Calculated properties

| compound | system | theory | remark | Frenkel-Kontorova shear soliton energy [eV/nm] | Frenkel-Kontorova tensile soliton energy [eV/nm] | domain wall (DW) width (tensile type, Frenkel-Kontorova estimate) [nm] |
|---|---|---|---|---|---|---|
| parallel bilayer GaSe sliding from the AbbA BccB to the AbbA CaaC configuration | P = 1 GPa along the layer normal, ABC notation starting at the bottom, uppercase for anion sites | DFT-LDA | not checked against measurements | 0.903 | 1.460 | 5.29 |